{"compound": "amorphous SiO2 with 4.1 OH per nm²", "system": "bis(acetylacetonato)dicarbonylruthenium adsorbed on a full inhibitor layer of acetic acid (bound by AcOH + OH* → C2H3O2* + H2O; 3.4 per nm²), 1.45 nm² cell", "method": "transition-state theory on r2SCAN+rVV10", "remark": "not checked against measurements; crowded by its periodic images; one patch of a glass that a learned potential made; the slab has a lower form; with estimated vibrations", "Arrhenius activation energy of molecular desorption (250 °C) [eV]": 0.95, "log10 of the prefactor of molecular desorption in s⁻¹ (250 °C)": 18.7, "log10 of the rate constant of molecular desorption in s⁻¹ (150 °C)": 7.4, "log10 of the rate constant of molecular desorption in s⁻¹ (250 °C)": 9.6, "log10 of the rate constant of molecular desorption in s⁻¹ (350 °C)": 11.0}